Calculated properties

| Compound | Space group | Case | Functional | Remark | Substitution energy E$_{sub}$ [eV] |
|---|---|---|---|---|---|
| trigonal Pd$_{2}$Si | P31m | Ge substituting for Pd (Ge$_{Pd}$) (4-fold site), 1 in 18 | HSE | - | 3.30 |
| orthorhombic ZrSrO$_{3}$ | Pnma | Hf substituting for Sr (Hf$_{Sr}$), 1 in 8 | GAM | doubtful: it includes the strain energy of another functional's geometry | 4.46 |